Simulation summary

triclinic Hg4[B3O5(OH)]2·H2O in P1 by HSE => theoretical band gap 4.70 eV